First-principles data

formula & symmetry & system & functional & mean outward shift of the defect site's first shell of neighbours [Å] & largest shift of a host atom [Å] \\
\hline
CrPd$_{14}$V & P4/mmm, No. 123 & $\mathrm{v_{Pd}}^{0}$ defect (site 3 of 5), supercell size: 32 atoms & r2SCAN meta-GGA & -0.035 & 0.052 \\
Al$_{3}$Ru$_{4}$W & I4/mmm, No. 139 & $\mathrm{Al_{W}}^{0}$ defect, supercell size: 32 atoms & r2SCAN meta-GGA & -0.008 & 0.049 \\